We ran r²SCAN+rVV10 on the reaction Ge-Se + HCl → Ge-Cl + H-Se of one molecule with one Ge-Se bond in amorphous GeSe (at one 2.41 Å bond picked for a low transition state, with the attacked Ge bonded to 1 Se and 3 Ge, and the leaving Se to 2 Ge at an angle of 113° to the bond) (remark: not checked against measurements; a learned potential made the glass) and found that its energy of the molecule beside the bond before it reacts (relative to the free gas and the empty glass) is -0.58 eV.